Calculations on the coincidence interface of Mo(001) with TiN(001) (8:9 lattice match, 45° rotation, strains of -0.7% and -0.7% in TiN) with r²SCAN (remark: an idealized interface; a lower structure may exist) yield a lowest formation energy of an interfacial Mo vacancy (against bulk Mo) of 0.46 eV and a lowest formation energy of an interfacial Mo interstitial (against bulk Mo) of 2.17 eV.
Calculations on the gas-phase dissociation InMe3(OMe2)⁺ → InMe3⁺ + Me2O with ωB97M-V//ωB97X-D3(BJ) (remark: not checked against measurements) yield an E_diss at 0 K of 1.14 eV.